Compound; Space group; Case; Theory; Remark; Compression modulus [GPa]
tetragonal Sr2GeO4 (strontium orthogermanate); I4/mmm; -; PBEsol; -; 129
tetragonal Pb5S3Se3Sn; P4/mmm; -; PET-MAD-S 1.6 (machine-learned potential); -; 52
cubic Ba2FeHfO6; Fm-3m; -; PBEsol; -; 180
orthorhombic AgAl4CoSc2; Amm2; -; SevenNet-0 (machine-learned potential); -; 98
monoclinic ClHOSr; C2/m; -; r²SCAN; -; 34
tetragonal BrLiO2; P4_2/ncm; -; SevenNet-l3i5+D3(BJ) (machine-learned potential); -; 39
Nb3Au2; I4/mmm; -; r²SCAN; -; 186
monoclinic Pd2S3Se; P2_1; -; rVV10; -; 46
tetragonal Co2Fe2Ga2NiPt; P-4m2; -; PBEsol; -; 209
orthorhombic Co2NiSn2; Pmma; -; PET-OMat-S (machine-learned potential); -; 139
HfIrSn; Pnma; -; PET-OMat-S (machine-learned potential); -; 112
cubic CdGeLi2; Fm-3m; -; r²SCAN; -; 43
tetragonal CLa5Se4; I4; -; SevenNet-0 (machine-learned potential); -; 65
tetragonal BiSbSc2Ti2; I4mm; -; r²SCAN; -; 91
LuAu2O4; I41/a; -; MACE-MPA-0 (machine-learned potential); -; 153
cubic CdLiPtV; F-43m; -; optB88-vdW; -; 127
orthorhombic Si6TaV2; C222; -; MACE-MPA-0 (machine-learned potential); -; 214
trigonal Al3F4S4Sc; P3m1; -; r²SCAN+D3(BJ); -; 30
rhombohedral Cr3Mo3Sn2; R-3; -; SevenNet-l3i5 (machine-learned potential); -; 198
alpha′-Ag3In; -; -; PET-OMAD-S (machine-learned potential); -; 94
trigonal Se6Te4Ti5; P-3m1; -; rVV10; -; 35
trigonal C3Ta3TiW2; P3m1; -; r²SCAN; doubtful: the cell is unstable against strain in DFT; 271
trigonal InSb2Zn2; P-3m1; -; MACE-MPA-0 (machine-learned potential); -; 40
trigonal MnSb2Ti; P-3m1; constrained to the MnHfSb2 lattice; HSE06; -; 47
cubic AuCr3; Pm-3n; constrained to the V3Au lattice; r²SCAN; -; 159
orthorhombic Si4TaV2W4Zr; Amm2; -; PBEsol; -; 236
tetragonal Ir8Si; I4/mmm; constrained to the Ni8Si lattice; MACE-MPA-0 (machine-learned potential); -; 1276
tetragonal Ag2Hg5V; I4/mmm; -; PBEsol; -; 89
monoclinic Al2CCo2Y2; C2/m; -; PET-OMat-S (machine-learned potential); -; 96
trigonal F6HfLiRb; P312; -; PBEsol; -; 26
trigonal Li2HfF6 (lithium hexafluorohafnate); P-31m; -; PBEsol; -; 60
hexagonal AuC2GeMo4; P-6m2; -; PBEsol; -; 234